1. intermediate of the gas-phase ligand exchange Rh(acac)(cod) + BH3 → RhH(cod) + BH2OC(CH3)(CHC(CH3)(O)), singlet, with both the old and the new bonds; acac: acetylacetonate, cod: 1,5-cyclooctadiene: r2SCAN-D4//ωB97X-D3(BJ) (remark: not checked against measurements) enthalpy at 298 K with respect to the infinitely separated reactants -85.9 kJ mol⁻¹
2. reactant complex of the gas-phase ligand exchange Ni(CH2CHCH2)Cp + Al(CH3)2Cl → NiCpCl + Al(CH2CHCH2)(CH3)2, total electron spin 0: ωB97M-V//ωB97X-D3(BJ) (remark: not checked against measurements; spin-contaminated) enthalpy at 298 K with respect to the infinitely separated reactants -36.2 kJ mol⁻¹
3. pre-reaction complex of the gas-phase insertion AlH(CH<sub>3</sub>)<sub>2</sub> + SiCl<sub>2</sub> → Al(SiHCl<sub>2</sub>)(CH<sub>3</sub>)<sub>2</sub>, total electron spin 0: PW6B95-D3(BJ)//ωB97X-D3(BJ) (remark: not checked against measurements) enthalpy at 298 K with respect to the infinitely separated reactants -78.5 kJ mol⁻¹
4. Ta(CH<sub>3</sub>)<sub>3</sub>Cl<sub>2</sub>···Si<sub>2</sub>H<sub>6</sub> precursor complex on the gas-phase silylation pathway to Ta(SiH<sub>3</sub>)(CH<sub>3</sub>)<sub>3</sub>Cl + SiH<sub>3</sub>Cl, total electron spin 0: ωB97M-V//ωB97X-D3(BJ) (remark: not checked against measurements) enthalpy at 298 K with respect to the infinitely separated reactants -9.3 kJ mol⁻¹
5. entrance-channel complex of the gas-phase IrF<sub>6</sub> + Al(C<sub>2</sub>H<sub>5</sub>)<sub>3</sub> → Ir(C<sub>2</sub>H<sub>5</sub>)F<sub>5</sub> + Al(C<sub>2</sub>H<sub>5</sub>)<sub>2</sub>F exchange reaction, spin multiplicity 4: PBE0-D3(BJ)//ωB97X-D3(BJ) (remark: not checked against measurements; strong spin-orbit coupling is left out) enthalpy at 298 K with respect to the infinitely separated reactants -261.3 kJ mol⁻¹
6. the reactant complex of the gas-phase abstraction Ir(EtCp)(cod) + H → Ir(cyclo[CH2CH2CHCHCH2CHCHCH])(EtCp) + H2, doublet; cod: 1,5-cyclooctadiene: r2SCAN-D4//ωB97X-D3(BJ) (remark: not checked against measurements) enthalpy at 298 K with respect to the infinitely separated reactants -1.1 kJ mol⁻¹
7. pre-reaction complex of the gas-phase insertion ScCl<sub>3</sub> + SiCl<sub>2</sub> → Sc(SiCl<sub>3</sub>)Cl<sub>2</sub>, total electron spin 0: PW6B95-D3(BJ)//ωB97X-D3(BJ) (remark: not checked against measurements) enthalpy at 298 K with respect to the infinitely separated reactants -124.7 kJ mol⁻¹
8. product complex of the gas-phase reaction Hf(CH3)2Cp2 + Si(O)(OSiH3)3 → Hf(CH2)(CH3)Cp2 + Si(OH)(OSiH3)3, doublet; second reactant: a molecular model of a non-bridging oxygen, which is an Si-O radical; surface modeled: silica: ωB97M-V//ωB97X-D3(BJ) (remark: not checked against measurements) enthalpy at 298 K with respect to the infinitely separated reactants -140.1 kJ mol⁻¹
9. product complex of the gas-phase reaction Al(CH3CH(CH3)O)(CH3)2 + Si(OCH3)(OSiH3)3 → Al(CH3CH(CH3)O)(CH3O)(CH3) + Si(CH3)(OSiH3)3, singlet; second reactant: a molecular model of a methoxy group; surface modeled: silica: PW6B95-D3(BJ)//ωB97X-D3(BJ) (remark: not checked against measurements) enthalpy at 298 K with respect to the infinitely separated reactants -143.4 kJ mol⁻¹
10. an intermediate of the gas-phase abstraction MoO2I2 + CH3 → MoO2I + CH3I, doublet, with both the old and the new bonds: r2SCAN-D4//ωB97X-D3(BJ) (remark: not checked against measurements) enthalpy at 298 K with respect to the infinitely separated reactants -4.9 kJ mol⁻¹
11. the reactant complex of the gas-phase reaction MoOF4 + Si(NH2)(OSiH3)3 → Mo(NHSi(OSiH3)3)(OH)F4, singlet; second reactant: a molecular model of an amino group on oxide; surface modeled: silicon oxynitride: r2SCAN-D4//ωB97X-D3(BJ) (remark: not checked against measurements) enthalpy at 298 K with respect to the infinitely separated reactants -53.2 kJ mol⁻¹
12. the reactant complex of the gas-phase reaction HfCpCl3 + SiF(OH)(OSiH3)2 → Hf(OSiF(OSiH3)2)Cl3 + CpH, singlet; second reactant: a molecular model of a silanol beside a fluoride; surface modeled: silica: ωB97M-V//ωB97X-D3(BJ) (remark: not checked against measurements) enthalpy at 298 K with respect to the infinitely separated reactants -60.7 kJ mol⁻¹
13. pre-abstraction complex for YCl<sub>3</sub> + SiH<sub>3</sub> → YCl<sub>2</sub> + SiH<sub>3</sub>Cl (gas phase), doublet state: PW6B95-D3(BJ)//ωB97X-D3(BJ) (remark: not checked against measurements) enthalpy at 298 K with respect to the infinitely separated reactants -43.4 kJ mol⁻¹
14. ligand-transfer intermediate in the gas-phase reaction TaF₅ + AlCl₃ → TaClF₄ + AlCl₂F, spin singlet, original and newly formed bonds coexisting: PBE0-D3(BJ)//ωB97X-D3(BJ) (remark: not checked against measurements) enthalpy at 298 K with respect to the infinitely separated reactants -119.9 kJ mol⁻¹
15. reactant complex of the gas-phase abstraction Ir(acac)(CO)2 + H → Ir(CH3C(O)CHC(CH2)O)(CO)2 + H2, doublet; acac: acetylacetonate: PW6B95-D3(BJ)//ωB97X-D3(BJ) (remark: not checked against measurements) enthalpy at 298 K with respect to the infinitely separated reactants -109.1 kJ mol⁻¹
16. product-side complex in the gas-phase protolytic ligand exchange NbF<sub>5</sub> + HCl → NbClF<sub>4</sub> + HF, total electron spin 0: PBE0-D3(BJ)//ωB97X-D3(BJ) (remark: not checked against measurements) enthalpy at 298 K with respect to the infinitely separated reactants 0.4 kJ mol⁻¹
17. the reactant complex of the gas-phase oxygen transfer Ir(EtCp) + N2O → IrO(EtCp) + N2, triplet: PBE0-D3(BJ)//ωB97X-D3(BJ) (remark: not checked against measurements; strong spin-orbit coupling is left out) enthalpy at 298 K with respect to the infinitely separated reactants -142.9 kJ mol⁻¹
18. WCl<sub>4</sub>I···AlClI<sub>2</sub> product complex formed by gas-phase ligand exchange between WCl<sub>5</sub> and AlI<sub>3</sub>, doublet state: r2SCAN-D4//ωB97X-D3(BJ) (remark: not checked against measurements; strong spin-orbit coupling is left out) enthalpy at 298 K with respect to the infinitely separated reactants -109.3 kJ mol⁻¹
19. an intermediate of the gas-phase insertion MoO2I2 + SiCl2 → MoO2(SiCl2I)I, singlet, with both the old and the new bonds: r2SCAN-D4//ωB97X-D3(BJ) (remark: not checked against measurements) enthalpy at 298 K with respect to the infinitely separated reactants -95.9 kJ mol⁻¹
20. intermediate in the oxidative addition reaction Pt(PF<sub>3</sub>)<sub>3</sub> + H<sub>2</sub> → PtH<sub>2</sub>(PF<sub>3</sub>)<sub>3</sub> in the gas phase, 2S+1 = 1, both reactant-side and product-side bonds present: PBE0-D3(BJ)//ωB97X-D3(BJ) (remark: not checked against measurements) enthalpy at 298 K with respect to the infinitely separated reactants -5.7 kJ mol⁻¹
21. the reactant complex of the gas-phase reaction WCl5 + Si(OH)2(OSiH3)2 → W(OSi(OH)(OSiH3)2)Cl4 + HCl, doublet; second reactant: a molecular model of a geminal silanol; surface modeled: silica: PW6B95-D3(BJ)//ωB97X-D3(BJ) (remark: not checked against measurements; strong spin-orbit coupling is left out) enthalpy at 298 K with respect to the infinitely separated reactants -89.0 kJ mol⁻¹
22. pre-reaction complex of the gas-phase insertion In(CH<sub>3</sub>)<sub>3</sub> + SiH<sub>2</sub> → In(SiH<sub>2</sub>CH<sub>3</sub>)(CH<sub>3</sub>)<sub>2</sub>, total electron spin 0: PBE0-D3(BJ)//ωB97X-D3(BJ) (remark: not checked against measurements) enthalpy at 298 K with respect to the infinitely separated reactants -44.6 kJ mol⁻¹
23. SiH<sub>2</sub>Cl<sub>2</sub>···Al(CH<sub>3</sub>)<sub>2</sub>Cl product complex formed by gas-phase ligand exchange between SiHCl<sub>3</sub> and AlH(CH<sub>3</sub>)<sub>2</sub>, total electron spin 0: ωB97M-V//ωB97X-D3(BJ) (remark: not checked against measurements) enthalpy at 298 K with respect to the infinitely separated reactants -110.3 kJ mol⁻¹
24. product-complex minimum on the gas-phase potential energy surface for SiCl<sub>3</sub>(CH<sub>2</sub>CH<sub>2</sub>CH<sub>3</sub>) + Si(NH<sub>2</sub>)<sub>3</sub> → SiCl<sub>2</sub>(CH<sub>2</sub>CH<sub>2</sub>CH<sub>3</sub>) + SiCl(NH<sub>2</sub>)<sub>3</sub>, doublet; second reactant: a molecular model of a K centre, which is a threefold Si with an unpaired electron; surface modeled: silicon nitride: PBE0-D3(BJ)//ωB97X-D3(BJ) (remark: not checked against measurements) enthalpy at 298 K with respect to the infinitely separated reactants -58.5 kJ mol⁻¹